Task: estimate the HSE06//r2SCAN+rVV10 result for an isolated Cr atom on F–Si(111) with one F bonded to every outermost Si atom (remark: the same calculation in r2SCAN+rVV10 missed its lab check on barriers; the program warned about an electronic state; an idealized termination).
Answer: minimum activation energy for surface diffusion by hopping 0.112 eV